Formula	Symmetry	Case	Functional	Minimum optical phonon frequency ω_min at the Γ point (imaginary modes negative) [cm⁻¹]
SnZnRb2Te4	I-42m	with the lattice vectors of Rb2ZnGeTe4	HSE	46.12
TaWSe3Te	P3m1	+3% biaxial strain in the (0001) plane	r2SCAN+rVV10	18.53
Fr5HBr4	I4/m	-	PET-MAD-S 1.6 (machine-learned potential)	-220.1
half-Heusler IrZrSb	-	-	PET-OMat-S+D3(BJ) (machine-learned potential)	173.2